Simulation summary

transition-state theory with Eckart tunneling on PBE0-D3(BJ)//ωB97X-D3(BJ) run on gas-phase ligand exchange TiCpCl3 + AlH3 → TiHCl3 + AlH2Cp (remark: not checked against measurements; in ωB97M-V at 300 °C it's limited by the products' separation, so only an upper bound; one step's saddle wasn't found in DFT) finished: log10(k_∞/cm³ molecule⁻¹ s⁻¹) at 100 °C = -23.4, log10(k_∞/cm³ molecule⁻¹ s⁻¹) at 200 °C = -20.1, log10(k_∞/cm³ molecule⁻¹ s⁻¹) at 300 °C = -18.0, log10(k_∞/cm³ molecule⁻¹ s⁻¹) at 400 °C = -16.7